An Al atom (in AlCl2; bonded to 2 Cl, and to 3 O of the surface) of the adsorbed product of the step O-H* + AlCl3 → O-AlCl2* + HCl on amorphous Ta2O5 with 4.7 OH per nm² (coverage 0.79 per nm²) was studied in r2SCAN+rVV10 (remark: one small patch, and a learned potential made the glass; the surface is metastable, as it has a lower form; the product may have lower forms), where its minimum Al–Cl bond length equals 2.16 Å, its distance from Al to its farthest bonded Cl neighbor equals 2.18 Å, its min. Al-O bond length (to surface) equals 1.87 Å, its longest Al–O bond length to the surface equals 1.90 Å and its vertical distance above the highest heavy atom of the adsorbate-free surface equals -0.1 Å.